compound & symmetry & system & theory & result \\
\hline
Ti$_2$ZrHfO$_8$ & C222 & (100)-plane biaxial strain: -2% & r²SCAN & total energy per atom referenced to zero strain 7.016 meV/atom; average of the two in-plane principal stresses (tension taken as positive) -4.261 GPa \\
Y2ScInN4 & R3m & +1% biaxial strain in the (11-20) plane, other dimensions held & PET-OMat-S (machine-learned potential) & total energy per atom referenced to zero strain 3.157 meV/atom; average of the two in-plane principal stresses (tension taken as positive) 3.714 GPa \\
kesterite CZTS & - & (001)-plane biaxial strain: -2.4% & PET-OMat-S (machine-learned potential) & total energy per atom referenced to zero strain 5.835 meV/atom; average of the two in-plane principal stresses (tension taken as positive) -1.941 GPa \\
AlScGaInO$_6$ & R3 & -0.5% strain applied along the [0001] axis & GGA-PBEsol & total energy per atom referenced to zero strain 0.163 meV/atom; uniaxial stress σ (positive in tension) -1.160 GPa \\
InSc$_3$N$_4$ & P$\bar{4}$3m & (111)-plane biaxial strain: +0.5% & PET-OMat-S+D3(BJ) (machine-learned potential) & total energy per atom referenced to zero strain 0.541 meV/atom; average of the two in-plane principal stresses (tension taken as positive) 1.169 GPa \\
zinc-blende GaSb & F-43m & -0.8% uniaxial strain along [001] & PBE+D3 & total energy per atom referenced to zero strain 0.270 meV/atom; uniaxial stress σ (positive in tension) -0.394 GPa \\
InGa2AlP4 & Pm & +0.5% biaxial strain in the (010) plane & GFN1-xTB (tight binding) & total energy per atom referenced to zero strain 0.475 meV/atom; average of the two in-plane principal stresses (tension taken as positive) 0.678 GPa \\
ScAlO$_3$ (scandium aluminate) & C2/m & (001)-plane biaxial strain: +0.75% & PET-OMat-S (machine-learned potential) & total energy per atom referenced to zero strain 1.196 meV/atom; average of the two in-plane principal stresses (tension taken as positive) 2.406 GPa \\